Calculated properties

Crystal; Symmetry; Case; Method; Remark; Result
CdSnPAs; R3m; -; r2SCAN meta-GGA; "metallic, and in good metals electrons carry most of the heat; the lattice part leaves out scattering by electrons, so may be too high"; "lowest optical phonon frequency at Γ (imaginary shown as negative) 47.81 cm^-1; average κL at 300 K 11.22 W/(m K); κ_lat ⊥ c at 300 K 13.30 W/(m K); κph ∥ c at 300 K 7.075 W/(m K); mean phonon thermal conductivity κph at 300 K, excluding phonon-isotope scattering 11.55 W/(m K)"
SiGe; P63mc; -; DFT (PBEsol); -; "lowest optical phonon frequency at Γ (imaginary shown as negative) 60.87 cm^-1; average κL at 300 K 85.98 W/(m K); κ_lat ⊥ c at 300 K 90.38 W/(m K); κph ∥ c at 300 K 77.19 W/(m K); mean phonon thermal conductivity κph at 300 K, excluding phonon-isotope scattering 112.2 W/(m K)"
Cd3ZnSe3Te; Cm; at 1.5 GPa; Stillinger-Weber (force field); -; lowest optical phonon frequency at Γ (imaginary shown as negative) 65.78 cm^-1
Li3BiS4; I-42m; -; r2SCAN meta-GGA; -; lowest optical phonon frequency at Γ (imaginary shown as negative) 96.94 cm^-1
KAuF6 (potassium hexafluoroaurate); R-3; -; SevenNet-0+D3(BJ) (machine-learned potential); -; lowest optical phonon frequency at Γ (imaginary shown as negative) 71.64 cm^-1
In5AlAs2Sb4; P3m1; -; PET-OMat-S (machine-learned potential); -; lowest optical phonon frequency at Γ (imaginary shown as negative) 22.33 cm^-1
NbPt4; I4/m; -; vdW-DF2; -; lowest optical phonon frequency at Γ (imaginary shown as negative) 78.15 cm^-1
TiPtS2Te2; P3m1; on the lattice of SnPtS2Te2; r²SCAN+rVV10; doubtful: it relaxed to a cell whose proportions differ from the given one's by over 8%; lowest optical phonon frequency at Γ (imaginary shown as negative) -97.43 cm^-1
Ca2MgNSb; P4/mmm; -; r2SCAN meta-GGA; -; lowest optical phonon frequency at Γ (imaginary shown as negative) 77.67 cm^-1
RbZnP; P63/mmc; on the lattice of KZnP; DFT (PBEsol); -; lowest optical phonon frequency at Γ (imaginary shown as negative) 69.74 cm^-1
MgB2GeN4; I-42m; at 4 GPa; DFT (PBEsol); -; "lowest optical phonon frequency at Γ (imaginary shown as negative) 316.9 cm^-1; ε∞ (isotropic average) 5.342; long-wavelength refractive index n∞ averaged over polarisation directions 2.311; Δn (ne − no) 0.098"
Zn2STe; R3m; -; HSE06 hybrid DFT; -; lowest optical phonon frequency at Γ (imaginary shown as negative) 37.65 cm^-1